With ωB97M-V/C-PCM//B3LYP-D4 with no outer waters, we obtain for the formation of [Cu(C6H5O3)(H2O)4]⁺ from [Cu(H2O)6]²⁺ and C6H5O3⁻ with release of 2 H2O in aqueous solution (ligand, in any protonation state: maltolate) (remark: the same calculation in ωB97M-V/SMD missed its lab check) a log10 K_assoc at T = 25 °C of 25.8.
With r2SCAN, we obtain for a threefold-coordinated Ge with two Si and one Ge neighbours and an unpaired dangling bond, near SiO2 on relaxed Si0.25Ge0.75(001) (1.4 Å into the Si0.25Ge0.75 from interface 1, total charge 0, reaction: Ge• + NH3 → Ge-NH2 + H) (remark: one path at one site in one model; the released atom ends up bonded, not free; an end point may not be fully relaxed; not checked against measurements) a saddle-point energy relative to the neutral dangling bond and NH3 at infinite separation of 1.69 eV.
Calculations on EtCpH adsorbed on Al/Ru-terminated RuAl(110) (EtCpH: 1-ethylcyclopentadiene) with rev-vdW-DF2 yield a shortest C–Ru bond length between adsorbate and surface of 2.20 angstrom and a length of the longest C-C bond within the adsorbed species of 1.54 angstrom.
With r2SCAN+rVV10, we obtain for the reaction Si-O + HBr → Si-Br + H-O of one molecule with one Si-O bond in amorphous organosilicate dielectric (SiCOH) averaging 0.33 methyl groups per silicon atom (simulated as Si30C10O55H30) (pre-reaction complex at one 1.62 Å bond chosen for a low-energy transition state, attacked Si bonded to 4 O, leaving O bonded to 2 Si, Si–O–Si angle 122°) (remark: the glass is a bond-switching model) a distance of the departing oxygen atom from the attacked silicon atom of 1.63 angstrom, a distance from the molecule-derived Br to the attacked Si site of 4.54 angstrom, a r(Br_mol···H_transferred) of 1.44 angstrom and a d(O_leaving–H_transferred) of 2.01 angstrom.
Calculations on an O atom (bonded to 3 Ga; 2.68 Å from the defect) at interstitial H (charge -1; as H on metal; nearest metals In at 1.7 Å, In at 2.3 Å, Ga at 3.0 Å, In at 3.1 Å and Ga at 3.1 Å) in a-InGaO (In:Ga = 1:2) with HSE06 on r2SCAN geometries (remark: such values missed their lab check; a learned potential made the glass; usually not the lowest form at this charge) yield a ¹⁷O quadrupole coupling constant (C_Q) of 4.68 MHz.
With r2SCAN, we obtain for an ordered alloy with boron at a site fraction x = 1/8 on the indium sublattice of InP (indium phosphide) (F-43m) (neutral In7BP8 supercell, space group F-43m, uniaxial tension along [111], all other stress components relaxed) (remark: the structure may change to another form before the highest stress; on a k-mesh that may miss the band edges) a calculated HOMO–LUMO gap under 5.3% tensile strain (zero if the dopant introduces carriers) of 0.67 eV, a calculated HOMO–LUMO gap under 7.8% tensile strain (zero if the dopant introduces carriers) of 0.50 eV, a calculated HOMO–LUMO gap under 10.3% tensile strain (zero if the dopant introduces carriers) of 0.31 eV, a calculated HOMO–LUMO gap under 12.8% tensile strain (zero if the dopant introduces carriers) of 0.10 eV, a calculated HOMO–LUMO gap under 15.3% tensile strain (zero if the dopant introduces carriers) of 0.00 eV and a calculated HOMO–LUMO gap under 17.8% tensile strain (zero if the dopant introduces carriers) of 0.00 eV.
Calculations on the addition of one C6H8N3O2⁻ ligand to [Cu(H2O)4]⁺ in water to form neutral [Cu(C6H8N3O2)(H2O)] with loss of 3 H2O (ligand, in any protonation state: L-histidinate) with PBE0-D3(BJ)/SMD//B3LYP-D4 with 12 explicit outer waters (remark: the same calculation in ωB97M-V/SMD missed its lab check; the method's mean absolute error on like measurements is 3.3 log units) yield a log10 K_assoc at T = 25 °C of 10.9.
Calculations on gaseous Co(NH2) (name: amidocobalt) with binary-encounter-Bethe (BEB) theory on G0W0 levels//ωB97X-D3(BJ) (remark: not checked against measurements; spin-contaminated) yield a Maxwellian electron-impact ionization rate coefficient at T_e = 2 eV of 5.5e-16 m³/s, a Maxwellian electron-impact ionization rate coefficient at T_e = 3 eV of 3.1e-15 m³/s, a Maxwellian electron-impact ionization rate coefficient at T_e = 5 eV of 1.5e-14 m³/s and a Maxwellian electron-impact ionization rate coefficient at T_e = 10 eV of 6.1e-14 m³/s.
With PBEsol on r2SCAN geometries, we obtain for an interstitial Li atom (Li_i) in Ti3SiC2 (titanium silicon carbide) (P63/mmc) (remark: not checked against measurements) a heat of solution of Li from bulk lithium of 1.31 eV.
With optB88-vdW//rev-vdW-DF2, we obtain for Al(dmap)(CH3) adsorbed on Al-terminated Ni2Al3(10-11) (dmap: 1-dimethylamino-2-propoxide) (remark: the same calculation in rev-vdW-DF2 missed its lab check) a formation energy (reference states: Al(s), CH4(g), H2O(g), NH3(g), H2(g)) of 1.68 eV.
Calculations on Ru replacing Si (RuSi) in NiSi2 (nickel disilicide) (Fm-3m) (element-rich limits at μ_i = μ_i(pure element) or where a vacancy formation energy reaches zero, other compounds neglected) with PBEsol on r2SCAN geometries (remark: not checked against measurements) yield a solution energy of Ru under Ni-rich conditions, relative to bulk Ru of -0.61 eV and a solution energy of Ru under Si-rich conditions, relative to bulk Ru of 0.07 eV.
With transition-state theory with Eckart tunneling on CCSD(T)//ωB97X-D3(BJ), we obtain for the gas-phase protolysis SiHCl2I + HI → SiCl2I2 + H2 (remark: the same calculation in ωB97M-V missed its lab check on rates; its basis overbinds saddles with such heavy atoms, so the barrier is probably too low) a log₁₀[k_∞(100 °C)/(cm³ molec⁻¹ s⁻¹)] of -39.6, a log₁₀[k_∞(200 °C)/(cm³ molec⁻¹ s⁻¹)] of -34.1, a log₁₀[k_∞(300 °C)/(cm³ molec⁻¹ s⁻¹)] of -30.4 and a log₁₀[k_∞(400 °C)/(cm³ molec⁻¹ s⁻¹)] of -27.9.
With DD-r2SCAN, we obtain for a complex of Ga replacing Hf and N replacing O (GaHf–NO) in ordered Hf0.5Zr0.5O2 (Pc) (ordered alloy, lowest-energy configuration for each charge state) (remark: the supercell may bias an open shell's anisotropy; not checked against measurements) a slope of defect formation energy vs. (001) biaxial tensile strain, charge state +1, Fermi level at VBM of -30 meV/% and a first derivative of the defect formation energy with respect to tensile strain, [100] uniaxial stress, q = +1, Fermi level pinned at the top of the valence band of -3 meV/%.
With r2SCAN, we obtain for an In atom (bonded to 6 O; 3.40 Å from the defect) at interstitial H (charge -1; as a hydroxyl; nearest metals Zn at 2.3 Å, In at 2.6 Å, In at 2.6 Å, Zn at 2.9 Å and In at 3.0 Å) in amorphous InGaZnO_x (In/Ga/Zn molar ratio 4/1/1) (remark: not checked against measurements; a learned potential made the glass; it may ionize in a larger cell; metals trap two of the electrons, and in HSE06 such forms are almost never as stable as charge +1; without the cell's charged background, about 0.2 eV higher per unit of positive charge; with the core hole its sign may differ) an initial-state chemical shift of the In 1s binding energy from its mean in the defect-free film of 0.57 eV and an initial-state chemical shift of the In 1s XPS binding energy from the same atom's defect-free value of 0.01 eV.
Calculations on an O atom (bonded to 3 In; to 4 In without the defect; 1.66 Å from the defect) at an O vacancy (charge +2; the missing O was bonded to 3 In; nearest metals In at 2.3 Å, In at 2.4 Å, In at 3.3 Å, In at 3.4 Å and In at 4.0 Å) in a-In2O3 with r2SCAN (remark: not checked against measurements; a learned potential made the glass; includes a lasting rearrangement of the glass; without the cell's charged background, about 0.2 eV higher per unit of positive charge; with the core hole its sign may differ) yield an initial-state chemical shift of the O 1s binding energy from its mean in the defect-free film of -0.06 eV and an initial-state chemical shift of the O 1s XPS binding energy from the same atom's defect-free value of 0.19 eV.
Calculations on the reaction O-WF5* + BH3 → O-WHF4* + BH2F (ligand swap with a co-reactant; following O-H* + WF6 → O-WF5* + HF; the grafted W is bonded to one O of the surface) on SiO2(101) surface (α-cristobalite) bearing 4.9 OH/nm² as single silanols (1.63 nm² supercell) with transition-state theory on r2SCAN+rVV10 (remark: not checked against measurements; a higher saddle may lie on the way; a lower path may exist; the products lie above the transition state) yield a lg(k/s⁻¹), adsorbed state → TS, at 400 °C of 5.9.